Calculated properties

We ran GGA-PBEsol on In3Ga3P2Sb3As [P1] and found that its volume is 27 A^3/atom.
When Hf4FeSi [P4/mcc] is calculated with PET-OMat-S (machine-learned potential), the volume is 19 A^3/atom.
When YScAlN3 [Cm] is calculated with MACE-MPA-0 (machine-learned potential), the volume is 12 A^3/atom.
We ran r²SCAN on PtNi2CuAl4 [P4mm] and found that its volume is 13 A^3/atom.